First-principles data

Compound  Symmetry  System  Functional  Remark  Result
tetragonal WSi2  I4/mmm  unsupported 1.14-nm-thick nanosheet with (110) faces, made, 5 layers of atoms, upper face decorated with ordered chlorine adatoms (5.6 nm⁻²), J ∥ [1-1-1], T = 300 K  r²SCAN  not checked against measurements  ballistic conductance per width G/W at -0.2 eV relative to the Fermi level 5.72 G₀/nm; ballistic conductance per width G/W at -0.1 eV relative to the Fermi level 6.41 G₀/nm; ballistic conductance per width G/W at +0.1 eV relative to the Fermi level 5.60 G₀/nm; ballistic conductance per width G/W at +0.2 eV relative to the Fermi level 4.98 G₀/nm
hexagonal TaSi2  P6222  unsupported 1.75-nm-thick nanosheet with (0001) faces, made, 8 atomic layers thick, [10-10] transport direction, T = 300 K  PBEsol + non-self-consistent spin-orbit coupling on rescaled r²SCAN geometries  not checked against measurements  ballistic conductance per width G/W at -0.2 eV relative to the Fermi level 8.46 G₀/nm; ballistic conductance per width G/W at -0.1 eV relative to the Fermi level 9.37 G₀/nm; ballistic conductance per width G/W at +0.1 eV relative to the Fermi level 9.59 G₀/nm; ballistic conductance per width G/W at +0.2 eV relative to the Fermi level 9.32 G₀/nm
orthorhombic Cu3Al  Pmmn  unsupported 0.39-nm-thick nanosheet with (010) faces, made, a shorter than b, 3 atomic layers, Al/Cu-terminated on both faces, 300 K, current along [100]  r²SCAN  not checked against measurements  ballistic conductance per width G/W at -0.2 eV relative to the Fermi level 6.40 G₀/nm; ballistic conductance per width G/W at -0.1 eV relative to the Fermi level 6.54 G₀/nm; ballistic conductance per width G/W at +0.1 eV relative to the Fermi level 5.46 G₀/nm; ballistic conductance per width G/W at +0.2 eV relative to the Fermi level 3.95 G₀/nm
tetragonal Ru2Al3  I4/mmm  unsupported 0.87-nm-thick nanosheet with (110) faces, made, 4 atomic layers thick, [1-10] transport direction, T = 300 K  r²SCAN  not checked against measurements  ballistic conductance per width G/W at -0.2 eV relative to the Fermi level 7.04 G₀/nm; ballistic conductance per width G/W at -0.1 eV relative to the Fermi level 6.70 G₀/nm; ballistic conductance per width G/W at +0.1 eV relative to the Fermi level 5.43 G₀/nm; ballistic conductance per width G/W at +0.2 eV relative to the Fermi level 4.85 G₀/nm
Ni2Al3  P-3m1  free-standing 1.2 nm thick (11-20) film, 6 atomic layers, 300 K, current along [1-100]  r²SCAN  not checked against measurements  ballistic conductance per width G/W at -0.2 eV relative to the Fermi level 9.24 G₀/nm; ballistic conductance per width G/W at -0.1 eV relative to the Fermi level 8.47 G₀/nm; ballistic conductance per width G/W at +0.1 eV relative to the Fermi level 8.63 G₀/nm; ballistic conductance per width G/W at +0.2 eV relative to the Fermi level 9.40 G₀/nm
Al3Zr  I4/mmm  free-standing 3.66 nm thick (001) film, D023 structure, 25 atomic layers, both faces Al-terminated and cut 2.14 Å above the next Al/Zr layer, 300 K, current along [010]  PBEsol + non-self-consistent spin-orbit coupling on rescaled r²SCAN geometries  not checked against measurements  ballistic conductance per width G/W at -0.2 eV relative to the Fermi level 19.1 G₀/nm; ballistic conductance per width G/W at -0.1 eV relative to the Fermi level 20.0 G₀/nm; ballistic conductance per width G/W at +0.1 eV relative to the Fermi level 21.4 G₀/nm; ballistic conductance per width G/W at +0.2 eV relative to the Fermi level 23.3 G₀/nm
orthorhombic ZrSi2  Cmcm  unsupported 1.91-nm-thick nanosheet with (110) faces, made, 32 atomic layers, symmetric Si termination, as-cut d_12 = 0.37 Å to the subsurface Si layer, T = 300 K, I ∥ [001]  RPBE on rescaled r²SCAN geometries  not checked against measurements  ballistic conductance per width G/W at -0.2 eV relative to the Fermi level 5.36 G₀/nm; ballistic conductance per width G/W at -0.1 eV relative to the Fermi level 5.86 G₀/nm; ballistic conductance per width G/W at +0.1 eV relative to the Fermi level 5.44 G₀/nm; ballistic conductance per width G/W at +0.2 eV relative to the Fermi level 5.70 G₀/nm
cubic W  Im-3m  unsupported 4.94-nm-thick nanosheet with (110) faces, made, 22 atomic layers thick, [001] transport direction, T = 300 K  r²SCAN  not checked against measurements  ballistic conductance per unit width G/W 58.3 G₀/nm; G_ballistic/A 0.915 ×10¹⁵ S/m²; ballistic G/A as a fraction of the bulk value 1.05; σ/σ_bulk in the constant relaxation time approximation with τ = τ_bulk 0.968
trigonal Ta2N  P-3m1  unsupported 3.92-nm-thick nanosheet with (0001) faces, made, 24-atomic-layer slab, both surfaces Ta-terminated, unrelaxed spacing of 1.26 Å to the subsurface N layer, T = 300 K, transport along [1-100]  PBEsol on rescaled r²SCAN geometries  not checked against measurements  ballistic conductance per unit width G/W 26.0 G₀/nm; G_ballistic/A 0.517 ×10¹⁵ S/m²; ballistic G/A as a fraction of the bulk value 0.741; σ/σ_bulk in the constant relaxation time approximation with τ = τ_bulk 0.608
trigonal Pd2Al3  P-3m1  unsupported 0.84-nm-thick nanosheet with (11-20) faces, made, 4 atomic layers thick, [0001] transport direction, T = 300 K  r²SCAN  not checked against measurements  ballistic conductance per unit width G/W 6.46 G₀/nm; G_ballistic/A 0.593 ×10¹⁵ S/m²; ballistic G/A as a fraction of the bulk value 1.37; σ/σ_bulk in the constant relaxation time approximation with τ = τ_bulk 1.11
trigonal Cu2Al3  P-3m1  unsupported 2.91-nm-thick nanosheet with (10-10) faces, made, 25 atomic layers, Al-terminated on both sides, T = 300 K, transport along [1-210]  PBEsol on rescaled r²SCAN geometries  not checked against measurements  ballistic conductance per width G/W at -0.2 eV relative to the Fermi level 20.9 G₀/nm; ballistic conductance per width G/W at -0.1 eV relative to the Fermi level 21.0 G₀/nm; ballistic conductance per width G/W at +0.1 eV relative to the Fermi level 20.5 G₀/nm; ballistic conductance per width G/W at +0.2 eV relative to the Fermi level 20.5 G₀/nm
orthorhombic PdSi  Pnma  unsupported 1.68-nm-thick nanosheet with (100) faces, made, 24-atomic-layer slab, both surfaces Si-terminated, unrelaxed spacing of 0.97 Å to the subsurface Pd layer, T = 300 K, transport along [001]  r²SCAN  not checked against measurements  ballistic conductance per unit width G/W 7.76 G₀/nm; G_ballistic/A 0.359 ×10¹⁵ S/m²; ballistic G/A as a fraction of the bulk value 0.785; σ/σ_bulk in the constant relaxation time approximation with τ = τ_bulk 0.474